First-principles data

Crystal, Case, Theory, Remark, Result
a-GaZnO (Ga:Zn = 1:2), "Zn atom (bonded to 4 O; to 5 O without the defect; 3.64 Å from the defect) at interstitial H (charge +1; as a hydroxyl; nearest metals Zn at 2.2 Å, Ga at 2.5 Å, Zn at 2.5 Å, Zn at 2.9 Å and Ga at 3.0 Å)", HSE06 on r²SCAN geometries, such values missed their lab check; a learned potential made the glass, ⁶⁷Zn quadrupole coupling constant (C_Q) -21.9 MHz
a-InZnO (In:Zn = 1:2), "Zn atom (with a share of the trapped electrons; neighbours O at 1.92 and 1.99 Å; nearest metal Zn at 2.43 Å; 4.69 Å from the defect) at interstitial H (charge -1; as a hydroxyl; nearest metals Zn at 2.5 Å, Zn at 2.5 Å, In at 2.7 Å, In at 2.9 Å and Zn at 3.0 Å)", LAK on r²SCAN geometries, "such values missed their lab check; a learned potential made the glass; it may ionize in a larger cell; metals trap two of the electrons, and in HSE06 such forms are almost never as stable as charge +1; includes a lasting rearrangement of the glass", ⁶⁷Zn quadrupole coupling constant (C_Q) 42.1 MHz; EFG asymmetry parameter η 0.71
a-InZnO (In:Zn = 1:5), "Zn atom (bonded to 4 O; 3.31 Å from the defect) at an O vacancy holding one H (charge -1; as H on metal; the missing O was bonded to 1 In and 3 Zn; nearest metals Zn at 1.9 Å, Zn at 2.0 Å, Zn at 2.1 Å, In at 2.6 Å and Zn at 3.1 Å)", LAK on r²SCAN geometries, "such values missed their lab check; a learned potential made the glass; metals trap two of the electrons, and in HSE06 such forms are almost never as stable as charge +1", ⁶⁷Zn quadrupole coupling constant (C_Q) 9.1 MHz
a-GaZnO (Ga:Zn = 2:1), "Zn atom (bonded to 4 O; 2.47 Å from the defect) at an O vacancy holding one H (charge -1; as H on metal; the missing O was bonded to 3 Ga; nearest metals Ga at 1.7 Å, Ga at 1.8 Å, Ga at 2.2 Å, Zn at 2.9 Å and Ga at 3.1 Å)", LAK on r²SCAN geometries, such values missed their lab check; a learned potential made the glass; metals trap two of the electrons, ⁶⁷Zn quadrupole coupling constant (C_Q) 28.7 MHz